r²SCAN run on Ac4AsSe3 (Pm-3m, No. 221) finished: incompressibility = 68 GPa
r²SCAN run on Sc3Pt7Si4 (C2/m, No. 12) finished: average volume per atom = 15.9 Å^3/atom
HSE06 run on Sc4Sn3O12 (P-1, No. 2) finished: average volume per atom = 11.6 Å^3/atom
r²SCAN run on ZrTaSi3S (Cmcm, No. 63) finished: incompressibility = 150 GPa
r²SCAN run on Zr3CoAs2 (Pnma, No. 62) finished: largest site-resolved magnetic moment = 0.78 μ_B, magnetic polarization J = 0.00 T, magnitude of the spin polarisation of the Fermi-level density of states = 0.00 %, magnetic energy difference ΔE = E_other − E_FM (lowest-energy other order) = -8 meV per magnetic atom
r²SCAN run on (30-31) BaPt5 surface (P6/mmm, No. 191) finished: electron work function = 4.19 eV
r²SCAN+rVV10 run on Mg7Hg6ReTe14 (R3, No. 146) finished: incompressibility = 41 GPa
r²SCAN run on (0 1 0) CsPd2Rh2O8 surface (P2_1/m, No. 11) finished: electron work function = 3.40 eV
r²SCAN run on KSr2NF2 (P-3m1, No. 164) finished: magnetic moment = 0.00 μB/atom
r²SCAN run on MgScReN4 (Cmcm, No. 63) finished: E_f = -0.93 eV atom⁻¹
r²SCAN+rVV10 run on Mg2BeTe3 (Cmc2_1, No. 36) finished: incompressibility = 45 GPa
r²SCAN run on CoFeN2 (P-4m2, No. 115) finished: shear elastic modulus = 53 GPa, elastic modulus (E) = 141 GPa